First-principles data

[GGA-PBEsol] kotulskite (PdTe) [No. 194], iodine dopant on a tellurium site, substitution level 1/16: ΔE_sub = 0.43 eV
[r²SCAN] ScInF4 [P-1], Ti substituting for Sc, 1 in 6: calculated largest gap near EF = 1.195 eV, calculated energy separation between the highest filled and lowest empty states = 1.195 eV
[AM05] MgMnZn₆ (0 1 0) [No. 38], 12.4 Å thick film: net magnetic moment μ = 0.32 μ_B/atom
[PET-OMat-S+D3(BJ) (machine-learned potential)] Sb₃AsSe₆ [No. 11]: volume = 26.7 Å³ per atom
[r²SCAN] 413 MAX phase Ti₄AlN₃, arsenic dopant on an aluminum site, dopant: As, 25%: calculated energy separation between the highest filled and lowest empty states = 0.000 eV
[DD-r2SCANH] GeSiN2O [Pmm2], neutral Si-on-Ge antisite, 40-atom cell: calculated largest gap near EF = 6.720 eV, calculated energy separation between the highest filled and lowest empty states = 6.720 eV
[HISS] MgGaNO [Pca21], (100) surface, 8.4 Å film: calculated minimum direct energy gap = 3.607 eV
[GGA-PBEsol] WMo₄S₄Se₆, bromine dopant on a selenium site (site 1 of 6) in a sheet, substitution level 1/12 (remark: doubtful): cell spin magnetic moment = 0.333 Bohr magnetons, highest spin magnetic moment among all atomic sites = 0.077 Bohr magnetons